When a Ga dangling bond (backed by two As and one O) with Mg in place of the Ga (charge +2; 0.2 Å into the amorphous Al2O3 from the interface; nearest its centre are Mg at 0.0 Å, O at 1.9 Å and O at 2.0 Å) in a stack of Al₂O₃ on gallium-terminated (001) GaAs is calculated with PBEsol on HSE06 geometries (remark: atoms' shifts narrowly missed their lab check; one small model of the interface; includes a wider rearrangement of the stack; atoms move off their sites; the defect has rebonded away from its first site), the initial-state Ga 2p binding-energy shift caused by the defect (one atom 3.6 Å from the defect's centre) is 0.34 eV, the initial-state O 1s binding-energy shift caused by the defect (one atom 3.8 Å from the defect's centre) is 1.06 eV, the initial-state As 3d binding-energy shift caused by the defect (one atom 4.0 Å from the defect's centre) is 0.93 eV and the initial-state Ga 2p binding-energy shift caused by the defect (one atom 4.1 Å from the defect's centre) is 0.43 eV.